Computed values

We ran PBEsol on RhCo7 [Fm-3m] ((001) plane strained biaxially by +3%) and found that its mean density of states in a window of roughly ±0.2 eV centred on EF is 1.257 states/eV per atom, its spin polarisation of the electronic states near the Fermi level is -62.96 %, its max. atomic spin moment ms is 1.794 Bohr magnetons, its MAE (positive for easy axis) is -0.102 meV/atom, its magnetocrystalline anisotropy energy density (positive for an easy axis) is -1.462 MJ/m³ and its orbital moment of the most magnetic element is 0.072 Bohr magnetons. We ran MACE-MPA-0 (machine-learned potential) on Mg6PbO8 [Fm-3m] and found that its longitudinal wave velocity of the polycrystalline aggregate is 6.768 km s⁻¹, its transverse sound velocity vt of the polycrystalline aggregate is 3.963 km s⁻¹ and its ΘD (elastic) is 587.3 K. When cubic barium disilicide is calculated with PET-OMAD-S (machine-learned potential), the lowest optical phonon frequency at Γ (imaginary shown as negative) is 58.36 1/cm. We ran PBEsol on AgCuAlInSe4 [I-4] and found that its compression modulus is 63 GPa. We ran CHGNet 0.3.0+D3(BJ) (machine-learned potential) on C6H6In2I2Se4 [P-1] (at 1 gigapascals) and found that its V/N is 16.8 Å³/atom. When ZrSnS2Se2 [P-3m1] is calculated with rev-vdW-DF2, the V/N is 24.2 Å³/atom. When Hg2Cd4S3Se3 [P3m1] (at 3 gigapascals) is calculated with HSE06, the ΔV/V is -4.792 %. When HfMnIrRh [F-43m] is calculated with PBEsol+SOC, the mean density of states in a window of roughly ±0.2 eV centred on EF is 0.336 states/eV per atom, the max. atomic spin moment ms is 3.812 Bohr magnetons and the maximum magnitude of the site-projected orbital moment is 0.042 Bohr magnetons. We ran PBEsol on CaAl2Te4 [P-42m] and found that its lowest optical phonon frequency at Γ (imaginary shown as negative) is 45.35 1/cm, its average high-frequency dielectric constant is 6.250 and its direction-averaged n(0) is 2.500. When LiF2H [R-3m] is calculated with PBEsol, the cell length a is 2.986 Å, the c-axis length is 13.16 Å, the density is 2.253 g cm⁻³, the mean nearest-neighbour (NN) spacing is 1.362 Å, the minimum first-shell distance around F is 1.143 Å and the longest F bond length in the first coordination shell is 1.143 Å. Measurements on it find a = 3.003, c = 13.186 Å (CsCl2I type) and a density of 2.22 g/cm³. We ran r2SCAN on Mg2Cd2S3Se [C2] and found that its electron effective mass m* is 0.22 m₀. We ran PET-MAD-S 1.6+D3(BJ) (machine-learned potential) on BaLuCuS2Te [Cmcm] and found that its V/N is 25.7 Å³/atom.